{"compound": "Pb2Pt2O7 (lead platinum oxide)", "space_group": "Fd-3m", "method": "r2SCAN", "volume [Å³ per atom]": 12.7}
{"compound": "RbCrTiV2O8", "space_group": "Cm", "method": "r2SCAN", "largest atomic moment [μB]": 2.32, "magnetisation [T]": 0.00, "lead of parallel spins over the best other order [meV per magnetic atom]": -1}
{"compound": "intermetallic V3CuZn", "space_group": "P4/nmm", "method": "r2SCAN", "bulk modulus [GPa]": 133}
{"compound": "Sr2LaO3", "space_group": "Immm", "system": "(031) surface", "method": "r2SCAN", "work function [eV]": 3.12}
{"compound": "LiCu4B10C10N10I5", "space_group": "Pm", "method": "HSE06", "calculated band gap [eV]": 0.10}
{"compound": "Y2O(TeO3)2", "space_group": "P42/ncm", "method": "r2SCAN", "volume [Å³ per atom]": 14.2}
{"compound": "Y4Zn3Ga", "space_group": "R-3m", "method": "r2SCAN", "formation energy [eV per atom]": -0.47}
{"compound": "VPd2", "space_group": "Immm", "method": "r2SCAN", "shear modulus [GPa]": 78, "Young's modulus [GPa]": 203}
{"compound": "intermetallic CoNiBe2", "space_group": "Fm-3m", "method": "PBEsol", "shear modulus [GPa]": 137, "Young's modulus [GPa]": 339}
{"compound": "AlSiTe3", "space_group": "R-3", "method": "rev-vdW-DF2", "formation energy [eV per atom]": -0.26}
{"compound": "BAsO3", "space_group": "Pa-3", "method": "r2SCAN", "formation energy [eV per atom]": -1.88}
{"compound": "AuRhO2 (gold rhodium oxide)", "space_group": "R-3m", "method": "r2SCAN", "volume [Å³ per atom]": 12.7}
{"compound": "GaAlO3", "space_group": "Pna21", "method": "r2SCAN", "shear modulus [GPa]": 99, "Young's modulus [GPa]": 256}
{"compound": "GaAs (gallium arsenide)", "lab value": "refractive index = 3.3 (298 K)", "method": "r2SCAN, of the electrons alone, at long wavelengths", "birefringence": 0.000, "refractive index": 3.412}
{"compound": "Fe3RuS8 (iron ruthenium sulfide)", "space_group": "R-3", "method": "r2SCAN+rVV10", "density [g/cm³]": 5.38, "energy above competing phases [meV/atom]": 18, "cohesive energy [eV/atom]": 4.43}
{"compound": "δ-WN(10-10)", "space_group": "P-6m2", "method": "r2SCAN", "surface energy [J/m²]": 1.54}